Calculated properties

Calculations on Mn3NaSe6 in P-3m1, trigonal with r2SCAN+rVV10 yield a largest atomic moment of 3.64 μB, a magnetisation of 0.56 T, a size of the spin polarisation at Fermi level of 95 % and a lead of parallel spins over the best other order of 6 meV per magnetic atom. Calculations on YIn2Pb in P4/mmm with revTPSS yield a volume of 25 Å³/atom. Calculations on half-Heusler PdScSb in F-43m, cubic with the relaxation of a second structure type (r2SCAN+rVV10) yield a calculated change of the functional's gap to the PbFCl-type form of -0.33 eV and a change of volume to the PbFCl-type form of -5.1 %. With r2SCAN, we obtain for the (001) face of TiZrC in Pmmn, orthorhombic a work function of 3.2 eV. Calculations on G-phase Al16Ni7Ti6 with r2SCAN yield a density of 4.64 g/cm³, an energy above competing phases of -29 meV/atom, a cohesive energy of 4.68 eV/atom and a states at Fermi level of 0.35 per eV per atom. Calculations on TiTe3 in P21/m, monoclinic with optB86b-vdW yield a volume of 27 Å³/atom. Calculations on the (110) face of Heusler AlTaNi2 (NM calculation) with r2SCAN yield a work function of 4.5 eV. Calculations on NiMn3Zr2 in P63/mmc, hexagonal with r2SCAN yield a largest atomic moment of 3.29 μB, a magnetisation of 0.94 T, a size of the spin polarisation at Fermi level of 51 % and a lead of parallel spins over the best other order of 22 meV per magnetic atom.